Calculated properties

formula	symmetry	system	theory	remark	result	measured
MoGe	P2₁3	biaxial ε_∥ = +1%, (001) plane	PBE	-	electronic DOS in a window of about ±0.2 eV centered on the Fermi energy 0.770 states/eV per atom; energy difference ΔE with respect to the unstrained lattice 3.646 meV/atom; mean in-plane normal stress in the tension-positive convention 3.686 GPa	-
hcp cobalt metal	P6₃/mmc	P3̄m1 before relaxation	PBE	-	net magnetization 1.57 μB/atom	saturation moment per atom 1.73 μB (bulk value)
wurtzite aluminium phosphide	P6₃mc	+2% strain applied along the [11̄00] axis	PBEsol	-	mean strain normal to the load axis -0.515 %	-
TiSi3O8	P2/m	-	PBE	-	formation energy from the elements -2.68 eV per atom	-
Pb₃SiGe₄	P3m1	-	PET-OMat-S (machine-learned potential)	-	volume per atom 30.4 A^3/atom	-
Ga₂PAs	Pmn2₁	-	PBEsol	doubtful	static k value 13.6	-
zinc silicon nitride	R3m	biaxial ε_∥ = +1.6%, (0001) plane	PBE+D3(BJ)	without LO-TO splitting	ω_max(Γ) 988 1/cm	-
Sc₂VN₃	P3̄m1	-	PBE	-	electronic DOS in a window of about ±0.2 eV centered on the Fermi energy 0.271 states/eV per atom	-